Simulation summary

Li₂LaYSe₄ in P2/m / r²SCAN0 / calculated E_gap 3.39 eV
InAl3SbAs3 in P3m1, +3% biaxial strain in the (10-10) plane, other dimensions held / DD-RSH-CAM / calculated E_gap 0.80 eV
Mn₃Cu in Pm-3m, with the lattice vectors of Mn₃Pt / DFT-HSE06 / calculated E_gap 0.00 eV
In4Sb3P in Cm / HISS / calculated E_gap 0.39 eV
Rb₂SrPb₂Se₄ in C2/m / HISS / calculated E_gap 1.79 eV
GdIr₂Ga₂ in I4/mmm, -1% uniaxial deformation along [001] / DFT-HSE06 / calculated E_gap 0.00 eV
NbV₅Sn₂ in P-4m2 / optB88-vdW / calculated E_gap 0.00 eV
MgNi2P2 in I4/mmm / DFT-HSE06 / calculated E_gap 0.00 eV
NbRuCu₂ in P4/mmm, with the lattice vectors of NbRuIr₂ / DFT-HSE06 / calculated E_gap 0.00 eV
TiCuAl₄ in I4/mmm / DFT-PBEsol / calculated E_gap 0.00 eV
VZrPtS₆ in P3m1, with the lattice vectors of HfZrPtS₆ / HSE06+D3(BJ) / calculated E_gap 0.00 eV
ordered HfSiSe₀.₅S₀.₅ in P4mm / N12 / calculated E_gap 0.00 eV